{"compound": "InGaZnO4 (amorphous, low density, 4.75 g/cm³)", "system": "O atom (neighbours Zn at 1.90 Å (which has 5 O), In at 2.01 Å (4 O), In at 2.03 Å (5 O)), melt-quench model no. 2, without defects, 1 eV smearing, energy calibration from the experimental ZnO peak position", "method": "LAK with a full core hole on r²SCAN geometries", "remark": "such values missed their lab check; a learned potential made the glass", "O K-edge XANES onset energy at σ = 0.25 Mb [eV]": 531.14, "centre of gravity of the oxygen K-edge X-ray absorption spectrum over 528–548 eV [eV]": 538.26, "O K-edge NEXAFS peak position (1st of 3) [eV]": 534.7, "O K-edge absorption peak energy (2nd of 3 peaks) [eV]": 536.9, "energy of the 3rd of 3 absorption maxima at the oxygen K edge [eV]": 539.2}